{"formula": "TiNF", "sg": "Pmmn, no. 59", "xc": "vdW-DF-cx", "total magnetic moment per atom [μB per atom]": 0.0}